PBEsol run on zinc-blende lithium chloride, partner: Li(001) finished: work of adhesion to Li(001) by PBEsol = 0.21 J/m², wetting ratio with Li(001) by PBEsol = 0.21, energy of the interface with Li(001) by PBEsol = 0.52 J/m²